Computed values

Q: What does r²SCAN+SOC give for Ag5Sn (space group C2/m)?
A: The theoretical band gap is 0.00 eV.

Q: What does SG4 give for a two-dimensional crystal of ScBiSb2Se6 (space group Cm) (2-layer-thick film)?
A: The theoretical band gap is 0.34 eV.

Task: estimate the PBEsol+DMFT result for the (1 0 1) facet of CaCoSb2 (space group P4/nmm) (7.8-Å-thick slab).
Answer: theoretical band gap 0.00 eV

Task: estimate the hybrid DFT (HSE06) result for the (1 1 0) facet of Y2PdGe (space group P21/m) (10.0-Å-thick slab).
Answer: theoretical band gap 0.00 eV

Q: What does hybrid DFT (HSE06) give for the (010) surface of K2PbSn2Se4 (space group C2/m) (4.2 Å film)?
A: The theoretical band gap is 1.70 eV.

Q: What does hybrid DFT (HSE06) give for the (0001) facet of hexagonal potassium bismuthide (space group P63/mmc) (16.3-Å-thick slab)?
A: The theoretical band gap is 0.60 eV.

Q: What does HISS give for the (100) surface of GdPd2Si (space group Pnma) (7.3 Å film)?
A: The theoretical band gap is 0.00 eV.

Q: What does DFT-LDA give for a two-dimensional crystal of HfTiS4 (space group C2/m) (2-layer-thick film)?
A: The theoretical band gap is 0.30 eV.

Task: estimate the DFT (PBEsol) result for the (110) surface of TiB (space group Pnma) (5.4 Å film).
Answer: theoretical band gap 0.00 eV
In the lab, bulk TiB (Pnma) shows a band gap of 0 eV (a metal, no gap).

Task: estimate the HSE12s result for the (1 0 0) facet of Mg3Si2 (space group P43212) (10.4-Å-thick slab).
Answer: theoretical band gap 0.00 eV

Q: What does AM05 give for the (1 1 0) facet of TaPt (space group Pmma) (9.5-Å-thick slab)?
A: The theoretical band gap is 0.00 eV.
Measurements on bulk TaPt (phase not stated) find a band gap of 0 eV (a metal, no gap).

Task: estimate the hybrid DFT (HSE06) result for the (10-10) facet of MgNi2In (space group P63/mmc) (11.1-Å-thick slab).
Answer: theoretical band gap 0.00 eV

Task: estimate the hybrid DFT (HSE06) result for the (110) surface of Hf2FeCu (space group P4/mmm) (4.4 Å film).
Answer: theoretical band gap 0.00 eV

Task: estimate the HSE12s result for Au6Ag5Ge (space group C2/m).
Answer: theoretical band gap 0.00 eV

Q: What does TASK give for the (0 0 1) facet of RhAsP (space group P21/c) (11.0-Å-thick slab)?
A: The theoretical band gap is 0.00 eV.

Task: estimate the MS2 result for the (1 1 0) facet of BeGeAs2 (space group I-42d) (11.4-Å-thick slab).
Answer: theoretical band gap 0.55 eV